DFT results

Nb3Al8 in C2/m was studied in r2SCAN+rVV10, where its DOS within ~0.4 eV of EF equals 0.385 states/eV per atom.
TaSiAs in P4/nmm was studied in r²SCAN, where its DOS within ~0.4 eV of EF equals 0.221 states/eV per atom.
Al_Si (next to 4 Si) in Sn2GeSi5 in R3m (sublattice concentration 1/20) was studied in LAK, where its DOS within ~0.4 eV of EF equals 0.136 states/eV per atom.
Ti4MoAl3 in Cm (under -3% of biaxial strain in the (100) plane (on the ordered crystal's own axes)) was studied in GGA-PBEsol, where its DOS within ~0.4 eV of EF equals 0.926 states/eV per atom.
TaNb3O8 in Pmmm was studied in GGA-PBEsol, where its DOS within ~0.4 eV of EF equals 0.465 states/eV per atom.
ZrCl3 in P63/mcm was studied in LDA, where its DOS within ~0.4 eV of EF equals 0.286 states/eV per atom.
Ga_Co (next to 1 Co, 8 Fe and 3 Ni) in Fe8Co5Ni3 in P2/m (sublattice concentration 1/10) was studied in r²SCAN, where its DOS within ~0.4 eV of EF equals 0.783 states/eV per atom, its spin polarization around the Fermi energy equals -64.14 %, its total spin moment per cell equals 61.9 Bohr magnetons and its largest atomic spin magnetic moment equals 2.830 Bohr magnetons.
Within rev-vdW-DF2, A15 Nb3Pb in Pm-3n is found to have a DOS within ~0.4 eV of EF of 1.231 states/eV per atom.
ThAl3 in P6_3/mmc was studied in r2SCAN+SOC, where its DOS within ~0.4 eV of EF equals 0.451 states/eV per atom.
Within GGA-PBEsol, BaMo6S8 in R-3 is found to have a DOS within ~0.4 eV of EF of 0.549 states/eV per atom.
Within r2SCAN+rVV10, La2CuAl7 in P4mm is found to have a DOS within ~0.4 eV of EF of 0.345 states/eV per atom.
Within GGA-PBEsol, Cu_Li (site 1 of 2) in TiNb3Li4 in R-3m ((111)-oriented, in-plane biaxial strain of -1%, 1 of 16 sites doped) is found to have a DOS within ~0.4 eV of EF of 0.671 states/eV per atom.
Ga_Au in Pt2AuAg in P2/m (dopant: Ga, 12.5%) was studied in GGA-PBEsol, where its DOS within ~0.4 eV of EF equals 0.515 states/eV per atom.
Within LDA, C_B in GdCo3B2 in P6/mmm (dopant: C, 16.7%) is found to have a DOS within ~0.4 eV of EF of 0.506 states/eV per atom, a spin polarization around the Fermi energy of 5.02 %, a total spin moment per cell of 20.71 Bohr magnetons and a largest atomic spin magnetic moment of 6.857 Bohr magnetons.
Within LAK, In_Ge in LaAl2Ge2 in P-3m1 (sublattice concentration 1/12) is found to have a DOS within ~0.4 eV of EF of 0.325 states/eV per atom.
V_C (q = 0) in Ge7C in P-43m (32 atoms per supercell) was studied in PBE+D3(BJ), where its DOS within ~0.4 eV of EF equals 0.299 states/eV per atom.
Within GFN1-xTB (tight binding), As_Si (next to 2 C) in Si3C in P-4m2 ((001)-oriented, in-plane biaxial strain of +1.2%, 1 of 24 sites doped) is found to have a DOS within ~0.4 eV of EF of 0.130 states/eV per atom.
Within GGA-PBEsol, Zr4AsP7 in Pm is found to have a DOS within ~0.4 eV of EF of 0.183 states/eV per atom and an excess enthalpy over a mechanical mixture of Pnma ZrAs2 and Pnma ZrP2 of 15.94 meV atom⁻¹.
Ti_Hf (q = 0) in HfTiVN3 in P3m1 (24 atoms per supercell) was studied in r²SCAN, where its DOS within ~0.4 eV of EF equals 0.454 states/eV per atom.
Cl substituting for O in a sheet of VOBr (12.5% Cl) was studied in GGA-PBE, where its DOS within ~0.4 eV of EF equals 0.715 states/eV per atom, its spin polarization around the Fermi energy equals 99.99 %, its total spin moment per cell equals 17 Bohr magnetons and its largest atomic spin magnetic moment equals 2.187 Bohr magnetons.
Zr2Ga in I4/mcm was studied in GGA-PBE, where its DOS within ~0.4 eV of EF equals 1.023 states/eV per atom.
Within GGA-PBEsol, V_H (q = 0) in AcH2 (actinium dihydride) in Fm-3m (48 atoms per supercell) is found to have a DOS within ~0.4 eV of EF of 0.324 states/eV per atom.
Within GGA-PBE, Hf_Zr (q = 0) in ZrHfN2 in P4/mmm (32 atoms per supercell) is found to have a DOS within ~0.4 eV of EF of 0.300 states/eV per atom.
Within PBE+D3(BJ), V_Si (q = 0) in 3R-calcium disilicide (48 atoms per supercell) (remark: doubtful: the average over energy may be far from the value at the Fermi level itself, and can even change the other way) is found to have a DOS within ~0.4 eV of EF of 0.276 states/eV per atom.
MoN in P63/mmc was studied in RPBE, where its DOS within ~0.4 eV of EF equals 0.425 states/eV per atom.
Within GGA-PBEsol, Hf_Cr in fluorite-type chromium(II) hydride (sublattice concentration 1/8) (remark: not the ground state) is found to have a DOS within ~0.4 eV of EF of 0.569 states/eV per atom, a spin polarization around the Fermi energy of 12.97 % and a largest atomic spin magnetic moment of 1.318 Bohr magnetons.
V_Ti (q = 0) in HfTiSi4 in F222 (36 atoms per supercell) was studied in GGA-PBE, where its DOS within ~0.4 eV of EF equals 0.371 states/eV per atom.
Co_Fe in Fe (elemental iron) in R-3m (3.12% Co doping, +4.5% biaxial strain in the (111) plane) was studied in GGA-PBEsol, where its DOS within ~0.4 eV of EF equals 0.901 states/eV per atom, its spin polarization around the Fermi energy equals 22.69 %, its total spin moment per cell equals 71.65 Bohr magnetons and its largest atomic spin magnetic moment equals 2.360 Bohr magnetons.
Vac_Se (q = 0) in WVS3Se in P3m1 (24 atoms per supercell) was studied in PBE+D3(BJ), where its DOS within ~0.4 eV of EF equals 0.372 states/eV per atom, its spin polarization around the Fermi energy equals -25.99 %, its total spin moment per cell equals 3.037 Bohr magnetons and its largest atomic spin magnetic moment equals 0.638 Bohr magnetons.
A neutral V vacancy in Ta2V in I4/mmm (27-atom cell) was studied in GGA-PBEsol, where its DOS within ~0.4 eV of EF equals 1.355 states/eV per atom.
Within LDA, Tl_Pb in SrPbNb2O6 in Fm-3m (sublattice concentration 1/4) is found to have a DOS within ~0.4 eV of EF of 0.285 states/eV per atom.
Within LDA, Co2Al5 in P63/mmc (remark: doubtful: the average over energy may be far from the value at the Fermi level itself, and can even change the other way) is found to have a DOS within ~0.4 eV of EF of 0.283 states/eV per atom.